Calculated properties

## 4H-SiC (P63mc), P on C's site next to Ti on Si's site, 4H polytype, charge 0, spin 1/2, on the quasi-cubic site of C and the quasi-cubic site of Si, about Cs symmetry, nucleus: Si with 4 C at 1.83 to 1.90 Å, 3.23 Å from the atom with the most spin, mean of 2 alike
PBEsol on HSE06 geometries results
remark: not fully relaxed
net spin on the atom (in its Voronoi cell): 0.008 electrons

## HfO2 (Pca21), Al on Hf's site next to Al on Hf's site, charge -1, spin 1/2, about C1 symmetry, nucleus: Hf with 7 O at 2.03 to 2.30 Å, 2.2 Å from the atom with the most spin
DD-PBE0 on HSE06 geometries results
remark: this charge is never the stable one; the electron may be partly the host's own
net spin on the atom (in its Voronoi cell): -0.006 electrons

## HfZrO4 (Pc), Rh on Hf's site, polar orthorhombic phase, Hf and Zr in alternate (001) planes, charge 0, spin 1/2, about C1 symmetry, nucleus: Zr with 7 O at 2.06 to 2.29 Å, 3.62 Å from the atom with the most spin
DD-PBE0 on HSE06 geometries results
net spin on the atom (in its Voronoi cell): 0.007 electrons

## diamond cubic Si, pair made of substitutional tin and substitutional gold, charge +1, spin 1, about C3v symmetry, nucleus: Si with 4 Si at 2.34 to 2.36 Å, 3.91 Å from the atom with the most spin, mean of 6 alike
DFT-HSE06 results
remark: the ground state is unsure
net spin on the atom (in its Voronoi cell): 0.036 electrons
net s spin on the atom (in its PAW sphere): 0.001 electrons
net p spin on the atom (in its PAW sphere): 0.011 electrons
net d spin on the atom (in its PAW sphere): 0.004 electrons